Simulation summary

r2SCAN+rVV10 gives a Sr atom (bonded to 10 C) of gaseous bis(cyclopentadienyl)strontium (SrCp2) (isolated molecule) a shortest bond length Sr-C of 2.77 Å and a longest bond length Sr-C of 2.79 Å.